First-principles data

r2SCAN+rVV10 gives a surface O atom (bonded to 2 Al, and to Al of the adsorbate; accepting an H bond from O; level with the adsorbate-free surface's top heavy atom) beside the adsorbed product of the step O-AlMe2* + O3 → O-AlMe(CH2-OOOH)* (earlier: AlMe3 monomer binds at O-H and loses Me as CH4) on hydroxylated α-Al2O3(0001) slab carrying 15.3 bridging OH groups per square nanometer of surface (θ = 0.73 nm⁻²) (remark: the product may have lower forms) a min. O-Al bond distance of 1.80 Å, an O-Al bond length (max) of 1.88 Å, a substrate–adsorbate bond distance d(O–Al) of 1.79 Å and a H···acceptor distance of the hydrogen bond accepted from O of 2.22 Å.